{"formula": "Nb3Si5As", "sg": "C2", "xc": "DFT (PBEsol)", "bulk modulus B0 [GPa]": 181}
{"formula": "CaHgO2", "sg": "P63/mmc", "xc": "vdW-DF2", "bulk modulus B0 [GPa]": 67}
{"formula": "HfTiNi6", "sg": "P-6m2", "xc": "HSE06 hybrid DFT", "bulk modulus B0 [GPa]": 202}
{"formula": "AgRh2Sc", "sg": "P4/mmm", "xc": "BEEF-vdW", "bulk modulus B0 [GPa]": 138}
{"formula": "cubic potassium cesium antimonide", "xc": "DFT (PBEsol)", "bulk modulus B0 [GPa]": 14}
{"formula": "Au3Nb", "sg": "Pmmn", "xc": "DFT (PBEsol)", "bulk modulus B0 [GPa]": 196}
{"formula": "ordered GeS0.375Se0.5Te0.125", "sg": "R3m", "xc": "DFT (PBEsol)", "remark": "doubtful: it relaxed to a cell whose proportions differ from the given one's by over 8%", "bulk modulus B0 [GPa]": 49}
{"formula": "anti-Ruddlesden-Popper Ca4Sb2O", "sg": "I4/mmm", "xc": "DFT (PBEsol)", "bulk modulus B0 [GPa]": 53}
{"formula": "AlGaMgS3Te", "sg": "P1", "xc": "DFT (PBEsol)", "bulk modulus B0 [GPa]": 38}
{"formula": "AlWTaTi", "sg": "F-43m", "xc": "DFT-LDA", "bulk modulus B0 [GPa]": 200}
{"formula": "Al2Si2O7", "sg": "C2/m", "xc": "DFT (PBEsol)", "bulk modulus B0 [GPa]": 200}
{"formula": "AgCuMgCa3", "sg": "I4/mmm", "xc": "PET-OMat-S (machine-learned potential)", "bulk modulus B0 [GPa]": 31}
{"formula": "In2SbBi", "sg": "I-42d", "xc": "r2SCAN meta-GGA", "bulk modulus B0 [GPa]": 40}
{"formula": "VSc3P4", "sg": "P3m1", "xc": "DFT (PBEsol)", "bulk modulus B0 [GPa]": 118}
{"formula": "ordered Zr4Al0.5Ga0.5", "sg": "P4/m", "xc": "HSE06 hybrid DFT", "bulk modulus B0 [GPa]": 95}
{"formula": "GaMgTlI2Br4", "sg": "C2", "xc": "DFT (PBEsol)", "bulk modulus B0 [GPa]": 18}
{"formula": "CuRhTiSi2", "sg": "I-4m2", "xc": "PET-OMat-S (machine-learned potential)", "bulk modulus B0 [GPa]": 160}
{"formula": "scandium niobate", "sg": "C2/m", "xc": "PET-OMat-S+D3(BJ) (machine-learned potential)", "bulk modulus B0 [GPa]": 154}
{"formula": "MgZn4Se3Te2", "sg": "R3m", "xc": "DFT (PBEsol)", "bulk modulus B0 [GPa]": 54}
{"formula": "Al2ZnRhSr", "sg": "I4mm", "xc": "HSE06 hybrid DFT", "bulk modulus B0 [GPa]": 67}
{"formula": "TiNbV2N4", "sg": "P3m1", "xc": "PET-OMat-S (machine-learned potential)", "bulk modulus B0 [GPa]": 236}
{"formula": "Ca6LaSr3Ba2", "sg": "I4mm", "xc": "DFT (PBEsol)", "bulk modulus B0 [GPa]": 15}
{"formula": "BiZnCa", "sg": "I4/mmm", "xc": "HSE06 hybrid DFT", "bulk modulus B0 [GPa]": 42}
{"formula": "NbCa2O3", "sg": "C2/m", "xc": "r2SCAN meta-GGA", "bulk modulus B0 [GPa]": 162}
{"formula": "Zr2VMn", "sg": "R-3m", "xc": "r2SCAN meta-GGA", "remark": "doubtful", "bulk modulus B0 [GPa]": 83}
{"formula": "ordered Mg0.5Cd0.25Hg0.25Te", "sg": "I-4", "xc": "HSE06 hybrid DFT", "bulk modulus B0 [GPa]": 38}
{"formula": "PdPt2Bi2", "sg": "R-3m", "xc": "DFT (PBEsol)", "bulk modulus B0 [GPa]": 128}
{"formula": "In6Cd3Hf2La", "sg": "C2/m", "xc": "MACE-MPA-0 (machine-learned potential)", "bulk modulus B0 [GPa]": 62}
{"formula": "AuAgCa2", "sg": "Fm-3m", "xc": "r2SCAN meta-GGA", "bulk modulus B0 [GPa]": 48}
{"formula": "BaSiSe3", "sg": "C2/m", "xc": "DFT (PBEsol)", "bulk modulus B0 [GPa]": 29}
{"formula": "Ta3W2V", "sg": "P4/mmm", "xc": "HSE06 hybrid DFT", "bulk modulus B0 [GPa]": 237}
{"formula": "CdLiSeCl", "sg": "R3m", "xc": "DFT (PBEsol)", "bulk modulus B0 [GPa]": 31}